Computed values

Task: estimate the r2SCAN+rVV10 result for trigonal TiS2(0001) covered by tetragonal Zr2Ni(110).
Answer: minimum distance across the interface d_min 2.48 angstrom and dipole-induced potential shift at the interface -2.42 eV

Task: estimate the r2SCAN+rVV10 result for Ir(001) on KCl(110) (rock salt structure).
Answer: interfacial distance 2.51 angstrom

Task: estimate the DFT (r2SCAN) result for MoNi4 on top of ZnS(110).
Answer: energy per unit interface area 1.29 J/m^2

Q: What does r2SCAN+rVV10 give for P2/c ScTaO4(11-1) on C2/c BiO2(11-1)?
A: The work of interfacial separation is 0.79 J/m^2, the minimum distance across the interface d_min is 1.93 angstrom and the dipole-induced potential shift at the interface is 0.84 eV.

Q: What does HSE06 with spin–orbit coupling give for the In0.125Al0.3125Ga0.5625N–GaN heterointerface, pseudomorphic on GaN(10−10)?
A: The CBO (GaN relative to In0.125Al0.3125Ga0.5625N) is 0.010 eV, the calculated Eg(In0.125Al0.3125Ga0.5625N) is 3.237 eV and the calculated Eg(GaN) is 3.222 eV.

Task: estimate the r2SCAN+rVV10 with HSE06 band edges result for cubic BeSe(110) deposited on α-BaCu2Se2(001).
Answer: VBO (BeSe relative to BaCu2Se2) -1.16 eV and CBO (BeSe relative to BaCu2Se2) 0.49 eV

Q: What does r2SCAN with HSE06 band edges give for YGa6 on GaN(0001) (remark: this method failed its lab check)?
A: The electron barrier height is 0.80 eV and the hole barrier height is 2.35 eV.

Task: estimate the HSE06 with spin–orbit coupling result for the Si0.4375Ge0.5625–Si0.96875Ge0.03125 heterointerface, pseudomorphic on Si(001).
Answer: CBO (Si0.96875Ge0.03125 relative to Si0.4375Ge0.5625) -0.189 eV, VBO (Si0.4375Ge0.5625 relative to Si0.96875Ge0.03125) 0.553 eV, calculated Eg(Si0.4375Ge0.5625) 0.733 eV and calculated Eg(Si0.96875Ge0.03125) 1.097 eV

Q: What does DFT (r2SCAN) give for substitutional C on Ge or Si sites at the Ge/Si0.25Ge0.75(001) interface (1.59×10¹⁴ atoms/cm²) (remark: the alloy is an ordered stand-in)?
A: The relative energy (Ge site in bulk-like Si0.25Ge0.75 vs. main interface site) is 0.02 eV, the relative energy (Si site in bulk-like Si0.25Ge0.75 vs. main interface site) is 0.06 eV, the substitutional impurity energy on the silicon site in the sixth atomic plane of Si0.25Ge0.75, referenced to the principal interface site is 0.05 eV, the energy difference (Si site in the 3rd atomic plane of Si0.25Ge0.75 minus main interface site) is 0.02 eV, the substitutional impurity energy on the germanium site in the second atomic plane of Si0.25Ge0.75, referenced to the principal interface site is 0.08 eV and the substitutional impurity energy on the silicon site in the second atomic plane of Si0.25Ge0.75, referenced to the principal interface site is 0.01 eV.

Q: What does r2SCAN+rVV10 give for Pm-3m ThTe(110) on F-43m GaN(110)?
A: The minimum distance across the interface d_min is 2.22 angstrom and the dipole-induced potential shift at the interface is -1.45 eV.

Q: What does r2SCAN with HSE06 band edges give for CoP on top of AlGaN2(10-10) (remark: this method failed its lab check)?
A: The electron barrier height is 1.07 eV and the hole barrier height is 3.12 eV.

Q: What does r2SCAN+rVV10 with HSE06 band edges give for Fm-3m CaS(100) on Fm-3m MgO(100)?
A: The VBO (CaS relative to MgO) is 1.18 eV and the CBO (CaS relative to MgO) is -2.11 eV.

Task: estimate the r2SCAN+rVV10 result for hexagonal WC(10-10) covered by orthorhombic SrZrO3(010) (remark: this method missed its lab check).
Answer: zero-frequency relative permittivity of the film's bulk crystal in the out-of-plane direction 36.0 and high-frequency relative permittivity ε∞ of the film's bulk crystal along the interface normal 4.25

Task: estimate the r2SCAN+rVV10 with HSE06 band edges result for cubic Ge(100) deposited on hexagonal BaAgP(10-10).
Answer: VBO (Ge relative to BaAgP) 0.11 eV and CBO (Ge relative to BaAgP) 0.05 eV

Q: What does r2SCAN+rVV10 give for an In(101) coating on SrVO3(110)?
A: The work of separation (WoS) is 0.62 J/m^2, the interfacial work of adhesion (bounded above by 2γ of the metal) is 0.62 J/m^2, the θc is 79 degrees and the interfacial distance is 2.32 angstrom.

Q: What does a dielectric-dependent hybrid with spin–orbit coupling give for β-Al0.75Ga1.25O3/β-Ga2O3 on β-Ga2O3(−201)?
A: The CBO (β-Ga2O3 relative to β-Al0.75Ga1.25O3) is -0.594 eV, the calculated Eg(β-Al0.75Ga1.25O3) is 5.731 eV and the calculated Eg(β-Ga2O3) is 5.050 eV.

Task: estimate the r2SCAN with HSE06 band edges result for Be on top of Ga2AsP(110) (remark: this method failed a lab check: a barrier's change between two contacts on one III–V crystal; this method failed a lab check: a barrier's change between two nitrides or other such compounds on Si or Ge).
Answer: electron barrier height 1.01 eV and hole barrier height 0.80 eV

Q: What does r2SCAN+rVV10 give for rhombohedral Fe2O3(0001) covered by CuAu-type NbIr(101)?
A: The minimum distance across the interface d_min is 2.07 angstrom and the dipole-induced potential shift at the interface is 0.94 eV.

Task: estimate the DFT (r2SCAN) result for TaPd3 on top of AlAs(110).
Answer: energy per unit interface area 0.59 J/m^2

Q: What does DFT (r2SCAN) give for a film of Bi3Zr on a-HfO2 (remark: a learned potential made the glass)?
A: The vacuum work function of the electrode cleaved from the insulator is 3.828 eV and the unrelaxed interfacial separation energy per unit area is 0.924 J/m^2.

Q: What does r2SCAN with HSE06 band edges give for Rh on Si(111)?
A: The electron barrier height is 0.59 eV and the hole barrier height is 0.53 eV.
Experimentally, Rh on Si has a Schottky barrier for electrons of 0.72 eV (300 K, n-type, highest reported value).

Q: What does r2SCAN+rVV10 give for P-3m1 CaZn2P2(0001) on Fd-3m Si(111)?
A: The minimum distance across the interface d_min is 2.43 angstrom.

Task: estimate the hybrid DFT (HSE06) result for the interface between NiGe(001) and Ge(001) (remark: an idealized interface; the same calculation in r2SCAN failed its lab check).
Answer: barrier height for electrons (ΦB,n) 0.73 eV and ΦBp 0.01 eV

Q: What does r2SCAN+rVV10 give for orthorhombic Ba2ZnSb2(010) covered by hexagonal Cr2AlC(0001)?
A: The minimum distance across the interface d_min is 2.64 angstrom and the dipole-induced potential shift at the interface is 2.32 eV.